Calculated properties

DFT (r2SCAN) run on Au3V2 (I4/mmm) finished: density of states N(E) averaged over approximately EF ± 0.2 eV = 0.924 states/eV per atom
r2SCAN+D3(BJ) run on SiF4 (C2/c), (001)-plane biaxial strain: +1% finished: electron band mass = 0.63 m₀